Simulation summary

Within rev-vdW-DF2, La8P4SeS2 (space group C2/m) is found to have a density of states within about 0.4 eV of the Fermi level of 0.603 states/eV per atom.
Within HSE06, H on the O site in IrO<sub>2</sub> (iridium oxide) (space group Pa-3) (6.25% H) is found to have a density of states within about 0.4 eV of the Fermi level of 0.453 states/eV per atom.
Within r2SCAN+SOC, a neutral missing Pd atom (site 2 of 5) in intermetallic ZrPd<sub>14</sub>Au (space group P4/mmm) (32-atom cell) is found to have a density of states within about 0.4 eV of the Fermi level of 1.101 states/eV per atom.
Cr<sub>2</sub>MoVO<sub>6</sub> (chromium molybdenum vanadium oxide) (space group R3) was studied in HSE06, where its density of states within about 0.4 eV of the Fermi level equals 0.001 states/eV per atom and its largest spin moment on one atom equals 2.386 μB.
Within LDA, a neutral Sr vacancy (site 2 of 5) in Sr11Ca (space group P4/mmm) (24-atom cell) is found to have a density of states within about 0.4 eV of the Fermi level of 1.516 states/eV per atom.
Within r2SCAN, intermetallic Ti<sub>2</sub>NbPd<sub>8</sub> (space group C2/m) is found to have a density of states within about 0.4 eV of the Fermi level of 0.547 states/eV per atom.
Within HSE06, Co<sub>2</sub>MgSi (cobalt magnesium silicide) (space group Immm) is found to have a density of states within about 0.4 eV of the Fermi level of 0.271 states/eV per atom, a shear modulus (Hill average) of 132.9 GPa, a Young's modulus (Hill average) of 323.8 GPa, an elastic constant C11 of 365.2 GPa, an elastic constant C12 of 104.5 GPa and an elastic constant C44 of 134.6 GPa.
Within HSEsol, BaRh2GaAs (space group I4mm) is found to have a density of states within about 0.4 eV of the Fermi level of 0.228 states/eV per atom.
Within HSE06, a neutral Au vacancy (4-fold site) in YAu2GaAl (space group P4/nmm) (30-atom cell) is found to have a density of states within about 0.4 eV of the Fermi level of 0.399 states/eV per atom.
Within HSE06, a neutral Pd-on-Ni antisite defect (next to 12 Ni) in intermetallic PdNi<sub>7</sub> (space group Fm-3m) (32-atom cell) (remark: doubtful: the run may have ended in a false, metastable or unconverged electronic or spin state) is found to have a density of states within about 0.4 eV of the Fermi level of 0.390 states/eV per atom, a spin polarisation near the Fermi level of -56.76 %, a net spin moment of the cell of 25.78 μB and a largest spin moment on one atom of 1.016 μB.
A neutral La-on-Cu antisite defect in rhombohedral perovskite LaCuO<sub>3</sub> (40-atom cell) was studied in vdW-DF, where its density of states within about 0.4 eV of the Fermi level equals 0.281 states/eV per atom.
Sb substituting for Ti in ZrTi2N4 (space group Cmcm) (25% Sb) was studied in HSE06, where its density of states within about 0.4 eV of the Fermi level equals 0.083 states/eV per atom.
A neutral Ti vacancy in Ti6Ni7Al16 (space group Fm-3m) (29-atom cell) was studied in AM05, where its density of states within about 0.4 eV of the Fermi level equals 0.504 states/eV per atom.
Within r2SCAN+rVV10, Hg substituting for In in In4Ga3AlSe8 (space group P-42m) (1 in 8) is found to have a density of states within about 0.4 eV of the Fermi level of 0.182 states/eV per atom.
La<sub>6</sub>As<sub>2</sub>SbBi<sub>2</sub>P (space group C2/m) was studied in r2SCAN, where its density of states within about 0.4 eV of the Fermi level equals 0.147 states/eV per atom and its energy of mixing from La6As2SbBi3 and La6As2SbP3 in the C2/m structure equals 11.32 meV/atom.
A neutral O interstitial in V (space group Pm-3n) (32-atom cell) was studied in LDA, where its density of states within about 0.4 eV of the Fermi level equals 1.247 states/eV per atom.
Within MVS, a neutral O interstitial in AgSO<sub>4</sub> (space group P-1) (36-atom cell) is found to have a density of states within about 0.4 eV of the Fermi level of 0.307 states/eV per atom.
Within optB88-vdW, Sb substituting for Bi in Y4Bi3 (space group I-43d) (1 in 12) is found to have a density of states within about 0.4 eV of the Fermi level of 0.926 states/eV per atom.
A neutral Y vacancy (next to 2 As, 1 Bi and 3 Sb) in Y6As2Sb3Bi (space group P-1) (36-atom cell) was studied in r2SCAN, where its density of states within about 0.4 eV of the Fermi level equals 0.270 states/eV per atom.
Within r2SCAN, Bi substituting for Sb in Pt6CuSb (space group Fm-3m) (1 in 4) is found to have a density of states within about 0.4 eV of the Fermi level of 0.695 states/eV per atom.
Nb10Se3O (space group Amm2) was studied in rVV10, where its density of states within about 0.4 eV of the Fermi level equals 0.764 states/eV per atom.
Hf on the Ti site in intermetallic TiIr<sub>2</sub>Ga (space group P4/mmm) (1 in 8) was studied in HSE06, where its density of states within about 0.4 eV of the Fermi level equals 0.261 states/eV per atom.
Within LDA, a neutral Pd vacancy in Ca2PtPdSn4 (space group Amm2) (32-atom cell) is found to have a density of states within about 0.4 eV of the Fermi level of 0.381 states/eV per atom.
Within PBEsol, La on the Y site (next to 2 Au and 4 Se) in Y<sub>5</sub>AuSe<sub>4</sub> (yttrium gold selenide) (space group I4/m) (1 in 20) is found to have a density of states within about 0.4 eV of the Fermi level of 0.458 states/eV per atom.